{"compound": "single Cr adatom at an A step (with a square microfacet) of Au(111)", "method": "transition-state theory on RPBE with r²SCAN+rVV10's prefactor", "remark": "the same calculation in r2SCAN+rVV10 missed its lab check on barriers; the prefactor is assumed, and may be tenfold off; only a scale, as the barrier is under 3 kT", "per-path rate constant for interlayer exchange down the step at 25 °C [s⁻¹]": 2.9e+11, "per-path rate constant for interlayer exchange down the step at 100 °C [s⁻¹]": 3.8e+11, "per-path rate constant for interlayer exchange down the step at 250 °C [s⁻¹]": 5.3e+11, "per-path rate constant for interlayer exchange down the step at 400 °C [s⁻¹]": 6.4e+11}
{"compound": "lone Sb adatom at a step of Ag(100) whose edge runs along a close-packed row", "method": "transition-state theory on RPBE with r²SCAN+rVV10's prefactor", "remark": "the same calculation in r2SCAN+rVV10 missed its lab check on barriers; the prefactor is assumed, and may be tenfold off", "per-path rate constant for interlayer exchange down the step at 25 °C [s⁻¹]": 16000, "per-path rate constant for interlayer exchange down the step at 100 °C [s⁻¹]": 700000, "per-path rate constant for interlayer exchange down the step at 250 °C [s⁻¹]": 5.2e+07, "per-path rate constant for interlayer exchange down the step at 400 °C [s⁻¹]": 5.6e+08}